Computed values

Within DFT-HSE06, Li<sub>2</sub>O in Fm-3m, no. 225 (+2.4% uniaxial deformation along [110], cell otherwise fixed) is found to have a calculated lowest direct bandgap of 6.887 eV.
Within MACE-MPA-0 (machine-learned potential), ZrTiNSe in P-6m2, no. 187 is found to have a ΔE<sub>f</sub> of -1.39 eV/atom.
Within DFT (LDA), AlInN2 in Pmn21 is found to have a calculated lowest direct bandgap of 1.214 eV. When Al0.5In0.5N (alloy, wurtzite, P63mc) is measured, the optical gap is 2.56 eV (film, sputtered on sapphire, degenerate n-type 10^20-10^21 cm-3, Burstein-Moss shifted).
ordered InP<sub>0.8</sub>Sb<sub>0.2</sub> in Imm2, no. 44 was studied in DFT-r2SCAN, where its average volume per atom equals 27.4 Å³/atom.
RbF<sub>2</sub> in I4/mmm, no. 139 (uniaxial [100] strain of +2%) was studied in AM05, where its lowest optical phonon frequency at Γ (imaginary shown as negative) equals 79.65 1/cm.
NbNiCo<sub>4</sub> in F-43m, no. 216 (constrained to the NbRhCo<sub>4</sub> lattice) was studied in PBEsol+DMFT, where its maximum long-time d-shell magnetic moment in the paramagnetic phase equals 0.507 μB, its maximum instantaneous local moment of a d shell equals 1.756 μB and its mass enhancement m*/m equals 1.891.
Within PBEsol on HSE06 bands+SOC, ordered MgSe<sub>0.5</sub>Te<sub>0.5</sub> in R3m, no. 160 is found to have an orientation-averaged electron mobility at 300 K of 321.6 cm²/(V s), a 300 K electron mobility parallel to the basal plane of 313.2 cm²/(V s), a μ<sub>n</sub> (∥ c, T = 300 K) of 338.5 cm²/(V s), a direction-averaged hole drift mobility at 300 K of 36.74 cm²/(V s), a basal-plane μ<sub>p</sub> at 300 K of 53.94 cm²/(V s) and a μ<sub>h</sub> (∥ c, 300 K) of 2.360 cm²/(V s).
Within TPSS, InAl<sub>2</sub>B<sub>2</sub>N<sub>5</sub> in Imm2, no. 44 (uniaxial [001] strain of +1.5%) is found to have a calculated lowest direct bandgap of 2.176 eV.
Ba<sub>2</sub>CdH<sub>6</sub> in Fm-3m, no. 225 was studied in PET-OMAD-S+D3(BJ) (machine-learned potential), where its polycrystalline longitudinal sound velocity equals 3.763 km/s, its shear sound speed (polycrystalline) equals 2.205 km/s and its θ<sub>D</sub>^el equals 304.4 K.
V<sub>5</sub>Mo in P-3m1, no. 164 (biaxial ε<sub>∥</sub> = +2.4%, (0001) plane) was studied in optB88-vdW (remark: without LO-TO splitting), where its maximum zone-center phonon frequency (no LO-TO splitting) equals 268 1/cm.
ZnCd2 in Fm-3m (on the lattice of ZnSn2) was studied in DFT-r2SCAN, where its average distance an electron travels between collisions at 300 K equals 7.270 nm.
Within DFT-r2SCAN, Nb<sub>3</sub>Mo<sub>5</sub> in Amm2, no. 38 is found to have an average DOS within approximately ±0.2 eV of the Fermi level of 0.542 states/eV per atom.